DFT results

Mg on Hf's site near the interface of monoclinic HfO2(001) on amorphous SiO2 (in monoclinic HfO₂, 1.2 Å from interface 2, at a 7-O coordinated site) was studied in TASK (remark: one site in one model; the same calculation in HSE06 missed its lab check), where its thermodynamic transition level ε(-1/-2) referenced to the valence band maximum of monoclinic HfO₂ equals 1.10 eV.